First-principles data

Task: estimate the r²SCAN result for an O atom (bonded to 2 In and 2 Zn; 2.96 Å from the defect) at interstitial H (charge -1; as H on metal; nearest metals Zn at 1.7 Å, In at 2.1 Å, Zn at 2.3 Å, Ga at 2.6 Å and In at 3.2 Å) in amorphous In-Ga-Zn-O (In:Ga:Zn = 1:1:2) (remark: such values missed their lab check; a learned potential made the glass; usually not the lowest form at this charge; the sign means little, as η is near 1).
Answer: ¹⁷O NMR quadrupolar coupling parameter C_Q 1.84 MHz and asymmetry parameter of the nuclear quadrupole interaction 0.94

Task: estimate the LDA result for ZrO<sub>2</sub>:Ca (Pca2₁, 3.12% cation-site substitution, 1.56% of O sites vacant for charge balance) ((001) film, -2% biaxial strain, Zr<sub>31</sub>CaO<sub>63</sub> SQS cell, homogeneous polarization switching via the tetragonal phase) (remark: not checked against measurements).
Answer: transition-state energy for polarization switching, relative to the initial polar state 27.2 meV per formula unit, ΔE(reversed − initial), same dopant site occupancy 16.8 meV per formula unit and switched charge density along c divided by two (P<sub>s</sub>) 55.2 μC/cm²

Q: What does ωB97M(2)//PBE0-D3(BJ) give for the gas-phase reaction GeCl3(StBu) → GeCl3(SH) + Me2C=CH2 (remark: not checked against measurements)?
A: The ΔH_298K for the reaction is 86.0 kJ/mol.

Task: estimate the r²SCAN on r²SCAN+rVV10 geometries result for one H2 molecule in hydrogen-free silicon oxycarbide glass with 9 atomic percent carbon (simulated as Si<sub>42</sub>C<sub>10</sub>O<sub>64</sub>) (at one cell's lowest site, centred 3 Å from the nearest atom of the undisturbed glass, closest contacts H to O 2.71 Å and H to O 2.94 Å) (remark: not checked against measurements; the glass is a bond-switching model).
Answer: dissolution energy (referenced to the free gas, negative if favorable) -0.05 eV

Task: estimate the LAK on r²SCAN geometries result for an O atom (bonded to 1 In and 3 Zn; 3.37 Å from the defect) at an O vacancy (charge 0; the missing O was bonded to 1 In, 1 Ga and 2 Zn; nearest metals Ga at 1.5 Å, Zn at 1.7 Å, In at 2.3 Å, Zn at 2.6 Å and Zn at 3.3 Å) in amorphous InGaZnO<sub>4</sub> (a-InGaZnO<sub>4</sub>) (remark: such values missed their lab check; a learned potential made the glass; the sign means little, as η is near 1).
Answer: ¹⁷O NMR quadrupolar coupling parameter C_Q -1.68 MHz

Task: estimate the r²SCAN result for interstitial Fe at the 90° Shockley partial in Si (Fd-3m) (Burgers vector 1/6⟨112⟩, line along ⟨110⟩, glide plane (111), core structure: glide set, with the double-period reconstruction, one defect per 15.4 Å of line) (remark: this method missed its lab check).
Answer: dislocation binding energy of the defect with charge +1, positive if attractive 0.20 eV and dislocation binding energy of the defect with charge 0, positive if attractive 0.22 eV

Task: estimate the scalar-relativistic ωB97M-V result for a single gas-phase pair of neutral Ar and Os atoms (lowest electronic state found, head-on collision, vs. center-of-mass energy) (remark: not checked against measurements).
Answer: turning-point distance for a collision energy of 300 eV 0.841 Å, turning-point distance for a collision energy of 1000 eV 0.605 Å and turning-point distance for a collision energy of 3000 eV 0.4278 Å

Task: estimate the PBEsol on HSE06 geometries result for the model's only Si atom bonded to two O, one Ge and one H in the Ge in a stack of SiO2 on Ge(001) (remark: atoms' shifts narrowly missed their lab check; one small model of the interface; the frozen core made Si's shifts 12% too large in test molecules; includes this model's interface dipole).
Answer: initial-state Si 2p core-level shift relative to the mean line inside amorphous SiO<sub>2</sub> -0.39 eV

Task: estimate the harmonic transition-state theory on rev-vdW-DF2 result for the reaction MoOCl2* → MoOCl* + Cl* on Mo(111) (remark: this method missed its lab check on barriers).
Answer: log10 of the forward rate coefficient in s⁻¹ at 200 °C 9.8, log10 of the forward rate coefficient in s⁻¹ at 300 °C 10.3, log10 of the forward rate coefficient in s⁻¹ at 400 °C 10.7 and common logarithm of the rate constant of the back reaction in s⁻¹ per site, at 300 °C and unit coverages 8.5

Q: What does RPBE give for the Si adatom on Hf/Si-terminated CuAl2-type Hf2Si(101) (ideal cut, lowest-energy termination) (remark: not checked against measurements; this ideal face wouldn't be stable in equilibrium)?
A: The effective formation energy for the stoichiometric composition of the bulk at 300 °C, relative to that bulk is -0.93 eV.

Task: estimate the PBE0-D3(BJ)//ωB97X-D3(BJ) result for gaseous SiMe2(NiPr2) (name: (diisopropylamido)dimethylsilicon) (remark: not checked against measurements).
Answer: ionization energy without geometry relaxation 6.20 eV, ionization energy (adiabatic) 5.25 eV, electron affinity (vertical) 0.02 eV, adiabatic EA 0.82 eV and VDE of the anion 1.45 eV

Task: estimate the B2GP-PLYP-D3(BJ)//ωB97X-D3(BJ) result for F atom elimination from TaF<sub>2</sub> upon gas-phase electron capture to leave the TaF⁻ anion (remark: not checked against measurements; a ground state's spin is unsure).
Answer: thermochemical threshold at 0 K 6.06 eV

Task: estimate the harmonic transition-state theory on RPBE//rev-vdW-DF2 result for SiCl2CH3(ads) → SiClCH3(ads) + Cl(ads) on hexagonal MoSi2(10-11) (Si termination).
Answer: log10 of the forward rate coefficient in s⁻¹ at 200 °C 6.9, log10 of the forward rate coefficient in s⁻¹ at 300 °C 7.8, log10 of the forward rate coefficient in s⁻¹ at 400 °C 8.4 and common logarithm of the rate constant of the back reaction in s⁻¹ per site, at 300 °C and unit coverages 5.4

Q: What does GGA-PBEsol give for the band of the Hf-O stretch of OH bonded to Hf (mixed with the motion of the slab's own bonds; the highest in wavenumber of 3 such; one mode per cell) at the reacting site before the step Hf-O-H* + HfCl4 → Hf-O-HfCl3* + HCl (earlier: HfCl4 binds at O-H and loses Cl as HCl, then H2O replaces the grafted group's Cl with OH, releasing HCl (three times)) on OH-terminated α-cristobalite SiO<sub>2</sub>(101) with 4.9 single Si-OH groups per nm² (lateral cell size 1.6 nm²) (remark: not checked against measurements; less sure, as it couples to atoms that were held; rough, from few k-points)?
A: The infrared band strength per cell, summed over the two in-plane axes is 32 km/mol.

Task: estimate the harmonic transition-state theory on optB88-vdW//rev-vdW-DF2 result for the reaction cyclo[CH2CH2CH2CH2CH2CH]* → cyclo[CH2CH2CH2CH2CHCH]* + H* on Ir(111) (remark: the same calculation in rev-vdW-DF2 missed its lab check on barriers).
Answer: log10 of the forward rate coefficient in s⁻¹ at 200 °C 6.9, log10 of the forward rate coefficient in s⁻¹ at 300 °C 8.0, log10 of the forward rate coefficient in s⁻¹ at 400 °C 8.9 and common logarithm of the rate constant of the back reaction in s⁻¹ per site, at 300 °C and unit coverages 6.9

Q: What does LC-ωPBE-D3(BJ)/SMD//B3LYP-D4 give for the aqueous cleavage of the Si-O bond of Si(OH)F2-OSiH3 (a cluster model of SiO2) by water (helped by acetic acid) (explicit solvation by 3 further H2O, 1 mol dm⁻³ etchant, by an associative mechanism) (remark: this method missed its lab check)?
A: The ΔG(separated reactants → adduct IM3) at 25 °C is 37.9 kJ/mol and the Gibbs free energy of the product complex relative to the separated reactants at 25 °C is 21.5 kJ/mol.

Task: estimate the ωB97M-V//ωB97X-D3(BJ) result for bond cleavage in gaseous AsCl<sub>3</sub>⁻ yielding AsCl<sub>2</sub>⁻ and a neutral Cl atom (remark: not checked against measurements; a ground state's spin is unsure).
Answer: energy of dissociation at 0 K 3.16 eV

Task: estimate the HSE06-D3(BJ)//r²SCAN+rVV10 result for the reaction Hf* + 4 Cl* + 2 HCOOH(g) → Hf vacancy + HfCl2(HCOO)2(g) + 2 HCl(g) at a top Hf atom (originally bonded to 4 O and 3 Cl) on Cl-terminated (-111) surface of monoclinic HfO<sub>2</sub> with 9.2 Cl atoms per nm² (lateral cell area of 1.31 nm²) (remark: r2SCAN+rVV10 missed its lab check on which materials etch; includes the strain of a crowded layer; may include a rearrangement of the surface).
Answer: overall reaction energy per atom removed 2.05 eV

Task: estimate the r²SCAN ΔSCF result for a substitutional chlorine impurity at the oxygen site adjacent to a missing oxygen atom (Cl<sub>O</sub>–v<sub>O</sub>) in copper oxide Cu<sub>2</sub>O (Pn-3m, cubic) (charge +1, atom: Cl with 4 Cu at 2.14 to 2.28 Å, part of the defect) (remark: such values missed their lab check, which had only other elements).
Answer: Cl 2p core-level shift with respect to Cl_O in the +1 charge state -0.36 eV, initial-state Cl 2p binding-energy shift with respect to the Cl_O defect with charge +1 -0.31 eV and final-state contribution to the Cl 2p core-level shift relative to Cl on the O site in charge state +1 -0.05 eV

Q: What does PBE0-D3(BJ)//ωB97X-D3(BJ) give for the gas-phase reaction Ru(cyclo[CHCHCHCHN])(EtCp) + C6H5OH → Ru(OC6H5)(EtCp) + cyclo[CHCHCHCHNH] (second reactant: a molecular model of a phenolic hydroxyl; surface modeled: an oxidised carbon mask, or a resist) (remark: not checked against measurements; the new group bends back onto the metal, which a surface may not allow)?
A: The 298 K reaction enthalpy is 121.9 kJ/mol.

Q: What does r²SCAN give for a Ga atom (bonded to 4 O; 3.77 Å from the defect) at interstitial H (charge -1; as H on metal; nearest metals Zn at 1.7 Å, Zn at 1.7 Å, In at 2.5 Å, Ga at 3.0 Å and Zn at 3.2 Å) in amorphous In-Ga-Zn-O (In:Ga:Zn = 2:1:1) (remark: not checked against measurements; a learned potential made the glass; usually not the lowest form at this charge; without the cell's charged background, about 0.2 eV higher per unit of positive charge; with the core hole its sign may differ)?
A: The initial-state Ga 1s core-level binding energy shift relative to the Ga average in the defect-free film is 0.07 eV and the initial-state contribution to the Ga 1s binding energy shift, referenced to the same atom with no defect present is -0.06 eV.

Task: estimate the r²SCAN result for an O atom (bonded to 1 In and 3 Ga at 1.94 to 2.28 Å) in amorphous In-Ga-Zn oxide (In:Ga:Zn = 1:4:1) (defect-free, quenched sample 2) (remark: such values missed their lab check; a learned potential made the glass).
Answer: ¹⁷O NMR quadrupolar coupling parameter C_Q 1.52 MHz and asymmetry parameter of the nuclear quadrupole interaction 0.09

Task: estimate the r²SCAN+rVV10 result for one Fe atom on free-standing monolayer 1H-MoS2 with Nb in place of one Mo (remark: not checked against measurements; the path crosses beside the opening).
Answer: through-sheet diffusion barrier from where the atom lands 2.69 eV

Task: estimate the r²SCAN+rVV10 result for layered hexagonal (held flat) AlN with B on 20.8% of the cation sites (stress-free, one quasi-random Al38B10N48 cell) (remark: not checked against measurements).
Answer: relative energy with respect to the wurtzite phase 319.5 meV per formula unit

Q: What does HSE06 on r²SCAN geometries give for a Ga atom (bonded to 4 O; to 5 O without the defect; 2.23 Å from the defect) at an O vacancy (charge +2; the missing O was bonded to 3 Ga; nearest metals Ga at 2.0 Å, Ga at 2.2 Å, Ga at 2.4 Å, Zn at 3.1 Å and Ga at 3.1 Å) in amorphous GaZnO_x (Ga/Zn = 2/1) (remark: such values missed their lab check; a learned potential made the glass)?
A: The ⁷¹Ga NMR quadrupolar coupling parameter C_Q is -14.4 MHz.

Q: What does ωB97M(2) with measured sublimation enthalpies give for the reaction Ru(C6H6)(chd)(g) + 12 (CH3)2NNH2(g) → Ru(s) + 12 CH3NCH2(g) + 12 HCN(g) + 19 H2(g) (chd: 1,3-cyclohexadiene) (remark: the same calculation in ωB97M-V missed its lab check)?
A: The Δ<sub>r</sub>H(298 K) is 15.16 eV.

Q: What does GGA-PBEsol give for a single molybdenum adatom on rhodium (111) subjected to 1.5% in-plane biaxial compression?
A: The shortest distance to an Rh atom at the transition state of the lowest-barrier hop is 2.23 Å, the adatom z coordinate at the saddle point of the easiest hop, with the clean surface's topmost atom at z = 0 is 1.73 Å, the net Bader charge at the saddle point of the lowest-energy hopping path is 0.69 e and the adatom local spin magnetic moment, magnitude, by Hirshfeld analysis at the saddle of the minimum-barrier hop is 0.00 Bohr magnetons.

Q: What does scalar-relativistic ωB97M-V give for a single gas-phase pair of neutral C and Ta atoms (lowest-lying state found, classical elastic scattering, repulsive part of the interaction, vs. relative kinetic energy) (remark: not checked against measurements)?
A: The MTCS at 100 eV is 2.57 Å², the MTCS at 300 eV is 1.57 Å², the MTCS at 1000 eV is 0.782 Å² and the MTCS at 3000 eV is 0.366 Å².

Q: What does HSE06 on r²SCAN geometries give for an O atom (bonded to 3 In; 1.78 Å from the defect) at interstitial H (charge -1; as a hydroxyl; nearest metals In at 2.9 Å, In at 2.9 Å, In at 2.9 Å, In at 3.0 Å and In at 3.0 Å) in amorphous In<sub>2</sub>O<sub>3</sub> (a-In<sub>2</sub>O<sub>3</sub>) (remark: such values missed their lab check; a learned potential made the glass; it may ionize in a larger cell; metals trap two of the electrons, and in HSE06 such forms are almost never as stable as charge +1; includes a lasting rearrangement of the glass)?
A: The ¹⁷O NMR quadrupolar coupling parameter C_Q is 2.91 MHz.

Q: What does HISS give for a near-interface O vacancy with 2 incorporated H atoms in an amorphous Al<sub>2</sub>O<sub>3</sub>/bixbyite In<sub>2</sub>O<sub>3</sub>(001) stack (depth in a-Al<sub>2</sub>O<sub>3</sub> = 1.2 Å, relative to interface 1) (remark: one site in one model; a lower structure may be missing; the passivant doesn't stay bonded at the defect; includes a wider rearrangement of the stack; its depth differs with its charge; not checked against measurements)?
A: The defect passivation energy for atom exchange with H<sub>2</sub> molecules at a mid-gap Fermi level in bixbyite-type In<sub>2</sub>O<sub>3</sub> (negative when exothermic) is -3.27 eV.

Task: estimate the r²SCAN+rVV10 result for one Na atom on free-standing monolayer 1H-MoS2 with one S vacancy in the upper face, at 2% biaxial tension (remark: not checked against measurements).
Answer: permeation barrier through the sheet from the upper side, relative to the adsorption site where the atom lands 6.28 eV and permeation barrier through the sheet from the lower side, relative to the adsorption site where the atom lands 6.08 eV

Task: estimate the r²SCAN + spin-orbit coupling + Boltzmann transport with a constant mean free path result for the Ba-Pb compound Ba<sub>5</sub>Pb<sub>3</sub> (I4/mcm, tetragonal) (r2SCAN lattice parameters and atomic positions) (remark: the same calculation in r2SCAN missed its lab check; the structure isn't fully relaxed; so anisotropic that a polycrystal's value can lie far from the mean).
Answer: ordinary Hall coefficient for B ∥ a and ω<sub>cτ</sub> ≪ 1 at 295 K (R<sub>H</sub> < 0 for electrons) -76.3 ×10⁻¹⁰ m³/C, ordinary weak-field Hall coefficient at 295 K with the field along the c axis (negative for electron-like carriers) 72.6 ×10⁻¹⁰ m³/C and direction-averaged ordinary low-field Hall coefficient R<sub>H</sub> at 295 K (negative for electrons) -26.7 ×10⁻¹⁰ m³/C